Computed values

(2×1)-reconstructed Ge(100) surface with each dimer atom capped by one H, surface Ge atom (bonded to 3 Ge, and to Si of the adsorbate; level with the adsorbate-free surface's top heavy atom) beside the adsorbed product of the step Ge-H* + SiH3(NiPr2) → Ge-SiH3* + HNiPr2, surface concentration Γ = 0.78 nm⁻² by HSE06 ΔSCF on r2SCAN+rVV10 geometries (remark: its lab check passed, but had no case like this; a 3p hole stands in for the 3d one; the product may have lower forms) → BE(Ge 3d5/2) relative to E_vac of the surface prior to adsorption (single-line experimental calibration) 33.71 eV, EB(Ge 3d5/2) − EB(substrate Ge 3d5/2) 0.00 eV
clean, dimerized Si0.5Ge0.5(100) with p(2x2) dimer buckling, surface Ge atom (bonded to Si and 3 Ge, and to W of the adsorbate; 1.7 Å below the adsorbate-free surface's top heavy atom) beside reacted WF6 (split into F5W (on Ge and Si) and F (on Si)), surface concentration Γ = 0.82 nm⁻² by PBEsol ΔSCF on r2SCAN+rVV10 geometries (remark: its lab check passed, but had no case like this; one random arrangement of the alloy; a 3p hole stands in for the 3d one; other products may be lower; less sure, as electrons probably drifted into a level that the hole pulls down) → BE(Ge 3d5/2) relative to E_vac of the surface prior to adsorption (single-line experimental calibration) 34.05 eV, EB(Ge 3d5/2) − EB(substrate Ge 3d5/2) 0.12 eV